Calculated properties

We ran r2SCAN meta-GGA on TiV3O8 in P2/m, #10 (under 15 GPa pressure) and found that its lattice constant a is 4.386 Å, its lattice constant b is 2.826 Å, its lattice constant c is 9.098 Å, its density is 4.840 g/cm³, its mean distance to the nearest neighbour is 1.879 Å and its shortest distance from O to its first shell of neighbours is 1.846 Å. When WReS2Se2 in P-6m2, #187 (under 4 GPa pressure) is calculated with PBE+D3(BJ), the lattice constant a is 3.208 Å, the lattice constant c is 11.77 Å, the density is 9.373 g/cm³, the mean distance to the nearest neighbour is 2.449 Å, the shortest distance from W to its first shell of neighbours is 2.516 Å and the longest distance from W to its first shell of neighbours is 2.516 Å. We ran DFT-LDA on Pb4SSeTe2 in C2/m (-1.5% uniaxial strain along [100]) and found that its lattice constant a is 14.22 Å, its lattice constant b is 4.394 Å, its lattice constant c is 7.584 Å, its density is 8.505 g/cm³, its mean distance to the nearest neighbour is 3.018 Å and its shortest distance from S to its first shell of neighbours is 2.953 Å. When ordered In0.4Al0.6As in R3m, #160 ((0001) plane strained biaxially by +2%) is calculated with DFT-LDA, the lattice constant a is 4.177 Å, the lattice constant c is 49.66 Å, the density is 4.550 g/cm³, the mean distance to the nearest neighbour is 2.491 Å, the shortest distance from Al to its first shell of neighbours is 2.430 Å and the longest distance from Al to its first shell of neighbours is 2.519 Å.